Calculated properties

At the rVV10+SOC level, the Ir3Nb(0001) surface (P63/mmc) (8.9 Å film) shows a N(E) within ~0.2 eV of EF of 0.891 states/eV per atom.

According to HISS+SOC, the ZnPdNbTi(110) surface (P4mm) (4.0 Å film) (remark: doubtful) has a N(E) within ~0.2 eV of EF of 0.633 states/eV per atom.

At the HSE06 level, the AgW5(010) surface (Cmmm) (13.9 Å film) shows a N(E) within ~0.2 eV of EF of 0.679 states/eV per atom.

According to r2SCAN+rVV10, the (010) surface of La2CoAg (P21/m) (8.9 Å film) has a N(E) within ~0.2 eV of EF of 0.795 states/eV per atom.

According to HSE06, the MoW4Nb(11-20) surface (P3m1) (9.0 Å film) (remark: doubtful) has a N(E) within ~0.2 eV of EF of 0.500 states/eV per atom.

At the GGA-PBEsol level, Cu3NiCo (I4mm) shows a N(E) within ~0.2 eV of EF of 0.616 states/eV per atom, a spin polarization near EF of -45.13 %, an arithmetic mean of the Voigt and Reuss shear moduli of 80.26 GPa, an aggregate Young's modulus Y (VRH) of 211.2 GPa, a c11 of 333.1 GPa and a c12 of 87.66 GPa.

According to LDA, the WTa2Ge3Si3(001) surface (C2) (19.8 Å film) has a N(E) within ~0.2 eV of EF of 0.471 states/eV per atom.

At the GGA-PBEsol level, the (010) surface of Zr5FePt2 (Pbam) (10.3 Å film) shows a N(E) within ~0.2 eV of EF of 1.017 states/eV per atom.

At the r²SCAN level, the Sn2IrEu(010) surface (Cmcm) (5.5 Å film) shows a N(E) within ~0.2 eV of EF of 1.127 states/eV per atom, a spin polarization near EF of 51.59 % and a maximum atom-resolved spin moment of 6.514 μ_B.

According to OFR2, a (110)-oriented film of AlCuPt (about 8 Å thick, with Ni for the outermost Cu) (remark: doubtful) has a N(E) within ~0.2 eV of EF of 0.613 states/eV per atom.

According to r²SCAN, the inverse Heusler AlCoFe2(110) surface (9.9 Å film) has a N(E) within ~0.2 eV of EF of 0.681 states/eV per atom, a spin polarization near EF of -45.40 % and a maximum atom-resolved spin moment of 2.928 μ_B.

According to r²SCAN, the Zn2AuZr(110) surface (Fm-3m) (4.5 Å film) (remark: doubtful) has a N(E) within ~0.2 eV of EF of 0.722 states/eV per atom.

At the r²SCAN level, the Ru3Ti2Zr(110) surface (P4/mmm) (4.4 Å film) shows a N(E) within ~0.2 eV of EF of 0.766 states/eV per atom.

According to SCAN+rVV10, the CrB-type vanadium monoboride(100) surface (7.5 Å film) has a N(E) within ~0.2 eV of EF of 0.683 states/eV per atom.

At the r²SCAN level, the (100) surface of BaMgAu2Zn (I-4m2) (8.7 Å film) (remark: doubtful) shows a N(E) within ~0.2 eV of EF of 0.529 states/eV per atom.

According to optB88-vdW, a (10-10)-oriented film of Ni2ZrSi (about 10 Å thick (on the ordered crystal's own axes)) has a N(E) within ~0.2 eV of EF of 0.791 states/eV per atom.